Relaxed structures from a DFT study of the aqueous equilibrium [Hg(C2H3N3)(H2O)5]²⁺ + C2H3N3 ⇌ [Hg(C2H3N3)2(H2O)3]²⁺ + 2 H2O; ligand, in any protonation state: 1,2,4-triazole

They can include metastable forms and fragments. Learned potentials proposed many of the starting structures.

A dissolved species (4 C, 12 H, 1 Hg, 6 N and 3 O atoms, charge +2, singlet), relaxed in B3LYP-D4 in a continuum of water:
26
pbc="F F F"
Hg 0.312 -0.042 -0.097
C 1.336 0.791 -2.931
N 0.81 -0.184 -2.123
C 0.653 -1.254 -2.911
N 1.071 -0.914 -4.124
N 1.504 0.366 -4.161
H 1.581 1.794 -2.588
H 0.258 -2.227 -2.626
C -0.783 -0.938 3.805
N -0.072 0.187 4.097
C 0.403 0.663 2.933
N -0.01 -0.149 1.976
N -0.756 -1.16 2.514
H -1.291 -1.55 4.548
H 1.013 1.555 2.805
O 1.349 2.37 0.289
O -1.937 1.182 -0.525
O -1.133 -2.423 -0.01
H 1.087 -1.501 -4.961
H 0.075 0.597 5.022
H 0.65 3.015 0.097
H 2.026 2.54 -0.386
H -2.325 0.852 -1.351
H -2.571 0.921 0.163
H -1.249 -2.254 0.949
H -1.999 -2.235 -0.403

A dissolved species (4 C, 10 H, 1 Hg, 6 N and 2 O atoms, charge +2, singlet), relaxed in B3LYP-D4 in a continuum of water:
23
pbc="F F F"
Hg -0.354 -0.182 0.192
C 1.673 -2.48 0.032
N 0.445 -2.092 0.397
C -0.153 -3.211 0.918
N 0.648 -4.249 0.887
N 1.782 -3.769 0.329
H 2.448 -1.866 -0.423
H -1.169 -3.227 1.309
C -2.767 1.775 0.51
N -1.471 1.571 0.108
C -1.052 2.752 -0.363
N -2.062 3.604 -0.239
N -3.149 3.013 0.307
H -3.394 0.998 0.943
H -0.072 2.985 -0.774
O 1.748 0.946 1.216
O 0.886 0.305 -2.028
H 1.379 -0.487 -2.296
H 2.375 1.123 0.496
H -2.076 4.591 -0.504
H 2.592 -4.373 0.18
H 0.242 0.445 -2.742
H 1.503 1.826 1.546

A dissolved species (4 C, 8 H, 1 Hg, 6 N and 1 O atoms, charge +2, singlet), relaxed in B3LYP-D4 in a continuum of water:
20
pbc="F F F"
Hg 0.289 -0.198 -0.095
C 2.514 1.73 -1.051
N 1.238 1.568 -0.569
C 0.731 2.804 -0.467
N 1.672 3.644 -0.872
N 2.799 2.995 -1.243
H 3.196 0.904 -1.245
H -0.263 3.079 -0.119
C -1.633 -2.388 0.825
N -0.435 -2.084 0.308
C 0.198 -3.286 0.106
N -0.555 -4.294 0.475
N -1.69 -3.709 0.919
H -2.418 -1.692 1.116
H 1.2 -3.379 -0.308
O -1.928 0.914 0.644
H -2.307 1.411 -0.099
H -1.751 1.588 1.321
H -2.468 -4.271 1.274
H 1.612 4.664 -0.92

A dissolved species (4 C, 6 H, 1 Hg and 6 N atoms, charge +2, singlet), relaxed in B3LYP-D4 in a continuum of water:
17
pbc="F F F"
Hg 0.002 0 0.059
C 1.592 -2.502 -0.639
N 1.56 -1.317 -0.01
C 2.792 -1.177 0.584
N 3.558 -2.212 0.344
N 2.79 -3.022 -0.419
H 0.794 -2.959 -1.222
H 3.084 -0.311 1.176
C -2.51 1.412 1.131
N -1.545 1.327 0.156
C -1.818 2.312 -0.714
N -2.895 2.936 -0.262
N -3.346 2.392 0.891
H -2.564 0.745 1.989
H -1.27 2.56 -1.621
H -3.369 3.736 -0.688
H 3.144 -3.92 -0.756

A dissolved species (4 C, 10 H, 1 Hg, 6 N and 2 O atoms, charge +2, singlet), relaxed in B3LYP-D4 in a continuum of water:
23
pbc="F F F"
Hg -0.364 -0.177 0.18
C 1.651 -2.486 0.009
N 0.433 -2.088 0.393
C -0.158 -3.194 0.947
N 0.638 -4.236 0.917
N 1.762 -3.77 0.328
H 2.418 -1.884 -0.474
H -1.166 -3.199 1.359
C -2.796 1.761 0.462
N -1.486 1.574 0.101
C -1.055 2.77 -0.318
N -2.073 3.614 -0.206
N -3.177 3.004 0.282
H -3.435 0.97 0.85
H -0.062 3.019 -0.686
O 1.732 0.978 1.185
O 0.866 0.325 -2.043
H 1.603 -0.299 -2.14
H 2.405 1.072 0.492
H -2.082 4.609 -0.442
H 2.567 -4.38 0.171
H 0.279 0.125 -2.789
H 1.499 1.891 1.422

A dissolved species (4 C, 10 H, 1 Hg, 6 N and 2 O atoms, charge +2, singlet), relaxed in B3LYP-D4 in a continuum of water:
23
pbc="F F F"
Hg -0.349 -0.198 0.196
C 1.651 -2.514 -0.03
N 0.456 -2.105 0.412
C -0.101 -3.196 1.03
N 0.695 -4.238 0.984
N 1.782 -3.788 0.318
H 2.387 -1.925 -0.575
H -1.083 -3.189 1.498
C -2.795 1.734 0.406
N -1.469 1.554 0.105
C -1.023 2.755 -0.283
N -2.047 3.596 -0.21
N -3.17 2.978 0.22
H -3.449 0.938 0.756
H -0.014 3.01 -0.601
O 1.744 0.962 1.206
O 0.932 0.232 -2.01
H 0.987 -0.587 -2.528
H 2.393 1.082 0.494
H -2.047 4.592 -0.437
H 2.579 -4.401 0.133
H 0.426 0.843 -2.569
H 1.518 1.864 1.484

A dissolved species (4 C, 12 H, 1 Hg, 6 N and 3 O atoms, charge +2, singlet), relaxed in B3LYP-D4 in a continuum of water:
26
pbc="F F F"
Hg 0.323 -0.028 -0.102
C 1.304 0.796 -2.957
N 0.812 -0.18 -2.129
C 0.676 -1.266 -2.899
N 1.074 -0.934 -4.122
N 1.473 0.356 -4.182
H 1.525 1.811 -2.634
H 0.308 -2.244 -2.596
C -0.781 -0.944 3.793
N -0.07 0.178 4.095
C 0.408 0.661 2.934
N -0.002 -0.145 1.971
N -0.751 -1.158 2.502
H -1.292 -1.561 4.531
H 1.02 1.553 2.815
O 1.389 2.364 0.306
O -1.93 1.183 -0.545
O -1.115 -2.416 -0.026
H 1.097 -1.533 -4.95
H 0.075 0.582 5.023
H 0.658 3 0.362
H 1.891 2.64 -0.478
H -2.313 0.836 -1.367
H -2.563 0.925 0.146
H -1.236 -2.25 0.932
H -1.979 -2.227 -0.424

A dissolved species (4 C, 12 H, 1 Hg, 6 N and 3 O atoms, charge +2, singlet), relaxed in B3LYP-D4 in a continuum of water:
26
pbc="F F F"
Hg 0.318 -0.03 -0.081
C 1.377 0.78 -2.909
N 0.822 -0.181 -2.105
C 0.638 -1.245 -2.895
N 1.069 -0.915 -4.106
N 1.538 0.352 -4.139
H 1.649 1.775 -2.562
H 0.214 -2.207 -2.612
C -0.794 -0.945 3.811
N -0.061 0.163 4.117
C 0.423 0.643 2.959
N -0.004 -0.149 1.992
N -0.771 -1.151 2.518
H -1.314 -1.555 4.546
H 1.051 1.524 2.844
O 1.279 2.418 0.211
O -1.936 1.181 -0.515
O -1.166 -2.393 -0.016
H 1.072 -1.501 -4.944
H 0.094 0.558 5.047
H 0.63 3.022 -0.182
H 2.065 2.511 -0.35
H -2.319 0.842 -1.34
H -2.569 0.918 0.173
H -1.277 -2.229 0.944
H -2.03 -2.187 -0.405

A dissolved species (4 C, 8 H, 1 Hg, 6 N and 1 O atoms, charge +2, singlet), relaxed in B3LYP-D4 in a continuum of water:
20
pbc="F F F"
Hg 0.297 -0.179 -0.082
C 2.606 1.773 -0.743
N 1.261 1.585 -0.537
C 0.698 2.79 -0.702
N 1.676 3.638 -0.989
N 2.88 3.024 -1.02
H 3.344 0.976 -0.68
H -0.358 3.04 -0.62
C -1.585 -2.373 0.919
N -0.45 -2.065 0.275
C 0.103 -3.267 -0.094
N -0.637 -4.277 0.293
N -1.683 -3.695 0.921
H -2.297 -1.679 1.362
H 1.04 -3.359 -0.64
O -1.811 0.943 0.907
H -2.557 0.838 0.294
H -1.685 1.903 0.977
H -2.432 -4.257 1.332
H 1.59 4.64 -1.174

A dissolved species with 12 outer waters (4 C, 34 H, 1 Hg, 6 N and 14 O atoms, charge +2, singlet), relaxed in B3LYP-D4 in a continuum of water:
59
pbc="F F F"
Hg -1.784 0.224 1.701
C 0.196 -2.053 1.384
N -0.927 -1.652 1.993
C -1.263 -2.674 2.84
N -0.402 -3.665 2.771
N 0.499 -3.254 1.85
H 0.768 -1.502 0.643
H -2.137 -2.66 3.489
C -3.645 2.643 2.481
N -2.901 1.975 1.544
C -3.012 2.702 0.424
N -3.782 3.745 0.694
N -4.192 3.729 1.983
H -3.762 2.309 3.51
H -2.56 2.49 -0.541
O 0.557 1.26 2.078
O -1.112 0.44 -0.728
H -0.401 -0.185 -1.009
H 1.115 1.101 1.283
H -4.04 4.485 -0.003
H 1.354 -3.787 1.582
H -1.796 0.385 -1.439
H 0.966 0.677 2.76
O 0.054 0.594 -3.943
H 0.404 0.782 -4.827
H 0.145 1.431 -3.435
O -2.67 0.572 -3.017
H -1.834 0.476 -3.519
H -2.828 1.54 -3.025
O 1.728 -3.525 -1.694
H 0.964 -4.121 -1.675
H 2.182 -3.663 -0.825
O 1.822 -0.553 3.77
H 2.343 -0.161 4.487
H 2.487 -0.846 3.103
O -4.141 5.287 -1.531
H -3.574 4.701 -2.091
H -3.703 6.152 -1.542
O 0.995 -0.904 -1.786
H 1.232 -1.865 -1.827
H 0.82 -0.578 -2.694
O 4.911 -5.684 1.161
H 5.149 -6.156 0.347
H 4.65 -6.385 1.78
O 2.927 -3.809 0.76
H 3.64 -4.474 0.907
H 3.274 -2.936 1.064
O 2.327 0.58 0.021
H 1.897 0.079 -0.721
H 2.883 1.254 -0.397
O -2.637 3.466 -2.977
H -2.54 3.738 -3.903
H -1.714 3.33 -2.651
O 3.513 -1.259 1.668
H 3.169 -0.582 1.031
H 4.447 -1.037 1.803
O -0.161 2.664 -2.065
H -0.413 1.957 -1.423
H 0.516 3.2 -1.626

A dissolved species with 12 outer waters (4 C, 36 H, 1 Hg, 6 N and 15 O atoms, charge +2, singlet), relaxed in B3LYP-D4 in a continuum of water:
62
pbc="F F F"
Hg 0.942 -0.517 0.253
C 1.998 -0.668 -2.681
N 1.073 -1.104 -1.777
C 0.184 -1.808 -2.489
N 0.575 -1.791 -3.756
N 1.717 -1.078 -3.897
H 2.858 -0.052 -2.424
H -0.707 -2.303 -2.11
C 1.241 0.533 4.296
N 2.149 1.418 3.809
C 2.226 1.187 2.489
N 1.398 0.198 2.191
N 0.77 -0.218 3.328
H 0.953 0.465 5.344
H 2.857 1.725 1.785
O 1.374 1.994 -0.79
O -1.391 0.505 0.497
O -0.101 -2.862 0.655
H 0.118 -2.194 -4.609
H 2.691 2.149 4.356
H 0.842 2.461 -0.11
H 0.769 1.913 -1.565
H -1.781 0.464 -0.406
H -1.971 -0.085 1.041
H -0.386 -2.837 1.596
H -0.938 -2.823 0.144
O -0.361 2.924 1.236
H -0.957 3.644 0.982
H -0.857 2.095 1.033
O -0.932 -2.397 3.249
H -0.881 -2.947 4.044
H -0.321 -1.626 3.392
O -0.241 -2.499 -6.291
H -1.159 -2.308 -6.538
H 0.284 -1.748 -6.65
O -2.59 -2.432 -0.631
H -2.896 -2.086 0.246
H -3.174 -3.175 -0.844
O -2.97 -1.289 1.797
H -3.792 -1.027 2.274
H -2.378 -1.731 2.448
O -2.5 -0.045 -1.997
H -3.395 0.302 -2.126
H -2.615 -0.961 -1.644
O -0.462 1.721 -2.841
H -0.33 1.679 -3.815
H -1.125 1.035 -2.626
O -0.117 1.784 -5.601
H -0.974 1.74 -6.052
H 0.428 1.079 -6.02
O 1.458 -0.284 -6.59
H 2.2 -0.12 -7.193
H 1.855 -0.521 -5.721
O -5.279 -0.555 3.113
H -5.365 0.407 3.213
H -6.083 -0.822 2.639
O 3.568 3.273 5.155
H 3.029 3.982 5.54
H 4.067 2.879 5.914
O 4.98 2.15 7.22
H 5.861 1.857 6.936
H 4.562 1.35 7.576

A dissolved species with 12 outer waters (4 C, 38 H, 1 Hg, 6 N and 16 O atoms, charge +2, singlet), relaxed in B3LYP-D4 in a continuum of water:
65
pbc="F F F"
Hg -0.146 0.381 -0.187
C 0.678 1.446 -3.011
N 0.6 0.383 -2.155
C 1.123 -0.649 -2.827
N 1.492 -0.209 -4.024
N 1.219 1.111 -4.16
H 0.33 2.446 -2.763
H 1.237 -1.669 -2.469
C -2.331 0.038 3.361
N -1.086 -0.066 3.897
C -0.226 0.037 2.871
N -0.924 0.2 1.76
N -2.255 0.198 2.061
H -3.253 -0.009 3.937
H 0.856 -0.013 2.948
O 0.859 2.812 0.276
O -2.253 1.647 -1.481
O -0.634 -2.391 -0.297
H 1.939 -0.753 -4.8
H -0.8 -0.195 4.908
H 0.229 3.374 -0.239
H 1.685 2.723 -0.252
H -2.243 1.199 -2.359
H -2.989 1.212 -0.996
H -1.004 -2.572 0.58
H -1.421 -2.259 -0.888
O 2.426 -0.117 0.512
H 2.433 -1.091 0.357
H 2.66 0.046 1.453
O -0.046 -0.334 6.376
H -0.262 -1.158 6.839
H 0.908 -0.42 6.114
O 1.472 2.929 2.911
H 1.223 2.971 1.952
H 1.886 3.784 3.104
O -2.806 -1.828 -1.812
H -3.387 -2.596 -2.025
H -3.319 -1.254 -1.196
O -2.405 0.062 -3.758
H -2.518 -0.713 -3.155
H -1.584 -0.11 -4.243
O -1.15 4.09 -1.052
H -0.944 4.502 -1.905
H -1.624 3.251 -1.274
O 3.039 0.738 3.108
H 2.535 1.596 3.067
H 3.976 0.985 3.1
O -3.979 0.009 -0.097
H -4.916 0.107 0.128
H -3.474 0.069 0.755
O 3.198 2.031 -0.975
H 3.047 1.185 -0.488
H 4.017 2.394 -0.606
O 2.672 -1.573 -6.109
H 3.538 -1.953 -5.891
H 2.149 -2.323 -6.436
O 2.105 -2.738 -0.214
H 1.124 -2.698 -0.295
H 2.279 -3.444 0.426
O -4.414 -3.99 -2.416
H -4.646 -4.033 -3.357
H -3.985 -4.841 -2.233
O 2.546 -0.488 5.544
H 2.836 -1.407 5.436
H 2.71 -0.064 4.666
